First-principles data

When the (0001) surface of LiIn2 in P-3m1 (21.7 Å film) is calculated with PBE+D3(BJ), the E<sub>vac</sub> − E<sub>F</sub> is 4.15 eV. We ran DFT (r2SCAN) on the (100) surface of rammelsbergite (NiAs2) in Pnnm (9.3 Å film) and found that its E<sub>vac</sub> − E<sub>F</sub> is 4.85 eV. When a (001) film of WSi<sub>2</sub> (about 12 Å thick, with Ge for the outermost Si) is calculated with RPBE, the E<sub>vac</sub> − E<sub>F</sub> is 4.23 eV. When the (010) surface of Pb3Sn2S5 in C2/m (6.3 Å film) is calculated with DFT (PBE), the E<sub>vac</sub> − E<sub>F</sub> is 3.86 eV.